Computed values

Task: estimate the PBEsol result for triclinic TiSn2SiO8 (P-1).
Answer: mh* (harmonic average over directions) 1.640 m_e, G_VRH 113.3 GPa, VRH Young's modulus 288.5 GPa, Poisson's ratio (Voigt–Reuss–Hill average) 0.274 and longitudinal sound velocity vl (polycrystalline) 7.928 km/s

Q: What does PW91 give for tetragonal NaScSn2O6 (I-42m)?
A: The mh* (harmonic average over directions) is 1.008 m_e.

Task: estimate the PBE result for rhombohedral GaAlO3 (R3c) (+1.6% biaxial strain parallel to (0001)).
Answer: mh* (harmonic average over directions) 1.855 m_e, E_strain 6.804 meV atom⁻¹ and avg. in-plane stress (+ = tension) 7.451 GPa

Q: What does AM05 give for trigonal Al3PAs2 (P3m1) (in the Ga3PAs2 lattice)?
A: The mh* (harmonic average over directions) is 0.268 m_e.

Task: estimate the r²SCAN result for orthorhombic LiGaSiO4 (I2_12_12_1) (under 3 GPa) (remark: doubtful).
Answer: mh* (harmonic average over directions) 4.040 m_e

Task: estimate the LDA result for In4GaP5 (R3m) (remark: doubtful: the gap is so narrow that the bands may be inverted).
Answer: mh* (harmonic average over directions) 0.083 m_e

Q: What does SCAN give for tetragonal Li6ZnO4 (P4_2/nmc)?
A: The mh* (harmonic average over directions) is 1.931 m_e.

Q: What does LDA give for Mg2Cd2ZnHgTe6 (C2) (+1% biaxial strain in the (100) plane, other dimensions held)?
A: The mh* (harmonic average over directions) is 0.182 m_e, the E_strain is 1.842 meV atom⁻¹ and the avg. in-plane stress (+ = tension) is 0.912 GPa.

Q: What does PBEsol give for tetragonal ordered ZnS0.5Se0.5 (P-4m2) (+1% biaxial strain parallel to (001))?
A: The mh* (harmonic average over directions) is 0.266 m_e.

Q: What does PBEsol give for rhombohedral La2PbZrO6 (R-3)?
A: The mh* (harmonic average over directions) is 0.909 m_e.

Task: estimate the PBEsol result for monoclinic ordered Cs0.5Na0.5HO (Pm) (remark: doubtful).
Answer: mh* (harmonic average over directions) 1.775 m_e

Q: What does optB88-vdW give for tetragonal PbTiO3 (P4mm) (+1% biaxial strain parallel to (110))?
A: The mh* (harmonic average over directions) is 0.528 m_e, the E_strain is 1.277 meV atom⁻¹ and the avg. in-plane stress (+ = tension) is 1.823 GPa.